Calculated properties

| Formula | Space group | Theory | Electronic permittivity | Ionic permittivity | Refractive index | Birefringence | Reflectance below the gap | Electronic polarisability [Å³ per formula unit] |
|---|---|---|---|---|---|---|---|---|
| AgAlO2 | P63/mmc | r2SCAN meta-GGA | 5.31 | 4.72 | 2.30 | 0.099 | 0.156 | 6.20 |